compound; symmetry; case; theory; remark; result; expt.
CaTaGe; P4/nmm; (101) surface, 14.3 Å film; optPBE-vdW; -; density of states N(E) averaged over approximately E_F ± 0.2 eV 0.624 states/eV per atom; -
niobium vanadium carbide Nb2V2C3; C2/m, monoclinic; (001)-oriented surface, film 10.0 angstroms in thickness; HSE06; -; vacuum work function 3.6 eV; -
titanium aluminum carbide Ti3AlC; R-3m, rhombohedral; Se_{C}, 1 out of 7; r2SCAN+D3(BJ); -; density of states N(E) averaged over approximately E_F ± 0.4 eV 0.766 states/eV per atom; -
titanium telluride Ti5Te4; I4/m, tetragonal; -; HSE06; -; computed VBM–CBM gap 0.0 eV; -
ordered TiTa0.5Nb1.5; P-1, triclinic; -; PBEsol; -; bulk modulus B_0 161 GPa; -
PdPtSTe3; -; Au_{Pt} in a sheet, 1 out of 4; rVV10; doubtful; vacuum work function 4.6 eV; -
intermetallic Co4Ni8Cu; C2/m, monoclinic; -; EAM (force field); -; minimum optical phonon frequency ω_min at the Γ point (imaginary modes negative) 83.55 cm⁻¹; -
barium strontium silicide BaSrSi; F-43m, cubic; (110)-oriented surface, film 8.2 angstroms in thickness; r2SCAN; -; surface energy σ 0.6 J m⁻²; -
wurtzite BeO; P63mc; -; r2SCAN; -; "unit cell dimension a 2.690 Å; unit-cell parameter c 4.370 Å"; a = 2.69, c = 4.39 Å (wurtzite, 293 K)
intermetallic YZrBi; I4/mmm, tetragonal; -; SevenNet-0 (machine-learned potential); -; "isotropic shear modulus μ (Hill approximation) 14.64 GPa; modulus of elasticity (Hill average) 40.58 GPa; single-crystal elastic constant C11 78.04 GPa; single-crystal elastic constant C12 62.58 GPa; single-crystal elastic constant C13 46.96 GPa; single-crystal elastic constant C33 70.53 GPa"; -
intermetallic Hf4RhPd3; Pm, monoclinic; -; r2SCAN; -; density of states N(E) averaged over approximately E_F ± 0.4 eV 0.711 states/eV per atom; -
Al2In2N3P; Pm, monoclinic; N_{P}⁰, simulation box of 32 atoms; r2SCAN; -; "mean radial displacement of the defect's first coordination shell (positive outward) -0.287 Å; max. displacement of host atoms 0.332 Å"; -